Computed values

PBE+D3(BJ) predicts that HfPtS4 (P2/m) (remark: doubtful: the cell's symmetry or starting geometry may have kept it from a lower structure) has a hole effective mass m_h* harmonically averaged over directions of 0.572 m0.